First-principles data

Crystal; Space group; System; Functional; Result
orthorhombic magnesium scandium sulfide MgSc2S3; No. 71; spin-orbit: if heavy; phonons alone in r²SCAN, at 300 K; "electron-phonon resistivity ρe-ph at T = 300 K 39.49 micro-ohm cm; r2SCAN electron mean free path at 300 K, including any spin-orbit correction 3.9 nm"
monoclinic Ti(NO3)4; No. 14; -; the static χ⁽²⁾, static, by perturbation theory; "largest zero-frequency second-harmonic coefficient d for co-polarized fields 0.00 pm/V; static Kurtz–Perry effective NLO coefficient dKP 0.00 pm/V"